amorphous InGaZnO4, O atom (bonded to 3 In and 1 Zn; 2.73 Å from the defect) at an O vacancy holding one H (charge +1; as H on metal; the missing O was bonded to 3 In and 1 Ga; nearest metals In at 2.1 Å, In at 2.2 Å, Ga at 2.3 Å, In at 2.3 Å and Ga at 3.3 Å) | r²SCAN (remark: not checked against measurements; a learned potential made the glass; without the cell's charged background, about 0.2 eV higher per unit of positive charge; with the core hole its sign may differ) | initial-state O 1s binding-energy shift (relative to its element's mean in the defect-free film): 0.39 eV | initial-state O 1s binding-energy shift (relative to the same atom without the defect): 0.27 eV